DFT results

* α-cristobalite SiO<sub>2</sub>(101) surface with 4.9 single silanol groups per nm², band of the O-H stretch of hydrogen-bonded OH bonded to Si (the higher in wavenumber of 2 such; one mode per cell) at the reacting site after the step O-H* + SiPh(OMe)3 → O-SiPh(OMe)2* + MeOH, cell covering 1.6 square nanometres: r2SCAN+rVV10 (remark: the product may have lower forms) mean internuclear distance r of the bonds taking part in the stretch 0.972 Å, Cartesian force constant of the bonded pair projected onto the bond axis 44.1 eV/Å², H-bond length d(H···O) 1.86 Å